DFT results

Ag2VO2(AsO4) [P-1, no. 2] by r2SCAN+rVV10 → heat of formation -1.45 eV/atom
IrBe2 [I4/mmm, no. 139] by PBEsol → logarithmic average phonon frequency ω_log 27.4 meV, clean-limit London penetration depth 39 nm, clean-limit coherence length 3571 nm, λ⟨ω²⟩ 628 meV²
Ag2HgBr4 [P-42m, no. 111] by r2SCAN → ρ 5.42 g/cc, energy relative to the most stable decomposition products 34 meV/atom, atomization energy per atom 2.12 eV/atom
Li3H2 [R-3m, no. 166] by rev-vdW-DF2 → ρ 0.74 g/cc, density of states at the Fermi level 0.083 per eV per atom
FeCuBe2 [P4/mmm], no spin by r2SCAN → ρ 6.27 g/cc, atomization energy per atom 4.00 eV/atom, density of states at the Fermi level 0.734 per eV per atom
SrCu2Ga [R-3m, no. 166], wavelength: 633, thickness: 10 by PBEsol, for the best-conducting or the mean polarisation → lowest plasmon energy (best-conducting or mean polarization) 3.04 eV
SrZn3O4 [I-42m, no. 121] by HSE06 → calculated band gap Eg 2.98 eV
polar corundum FeGaO3 by r2SCAN → atomic volume 9.8 Å^3/atom
HgReO4 [P-1, no. 2] by r2SCAN → ρ 7.10 g/cc, energy relative to the most stable decomposition products -37 meV/atom, atomization energy per atom 4.65 eV/atom [measured: HgReO4 (phase not stated): density = 7.23 g/cm³]
KAlTe2 [I-42d, no. 122] by r2SCAN with spin-orbit coupling → valley splitting at the valence band maximum (r2SCAN) 0.000 meV
ThSeS [P42/mmc, no. 131] by a calculation of effective masses (r2SCAN on HSE06's structure, without spin-orbit coupling) → smallest principal effective mass of holes 0.30 m₀, hole effective mass in the heaviest direction 1.53 m₀, energy separation to the next band at the valence band maximum 0.15 eV, minimum CB to CB+1 separation ΔE_min around the CBM 0.00 eV, smallest energy separation to the next band among states near the valence band maximum 0.00 eV
delafossite CuInO2 [R-3m] by HSE06 → high-frequency dielectric constant 4.34, lowest zone-centre optical mode frequency 126 cm-1, frequency of the highest optical mode at the Γ point (LO–TO splitting included) 721 cm-1
KBF4 [I41/amd, no. 141] by r2SCAN+rVV10 → εs 3.5
Sc2Zr3S7 [C2/m, no. 12], wavelength: 633, thickness: 200 by PBEsol → plasma energy (minimum over polarisation directions) 0.86 eV, plasma frequency anisotropy ωp,mid/ωp,max along the principal axes 0.71, reflectivity R(λ = 633 nm) 36 %, LSPR quality factor −ε′/ε″ (λ = 633 nm) 0.00, CIE 1976 lightness (L*) 62, a* (redness/greenness) 8
RhPdZn2 [Fm-3m, no. 225] by r2SCAN → net magnetic moment μ 0.00 μB per atom
TiWMoC3 [R3m, no. 160] by r2SCAN → heat of formation -0.43 eV/atom